Calculated properties

[WC] SnWO5 in Pm, at 15 GPa: calculated band gap = 0.00 eV
[PW91] lithium disilicate (Li2Si2O5) in Ccc2: calculated band gap = 5.30 eV
[PBEsol+D3] MgO4SiZn in I2_12_12_1: calculated band gap = 3.44 eV
[revPBE] Ni4PtSi10 in R-3m: calculated band gap = 0.00 eV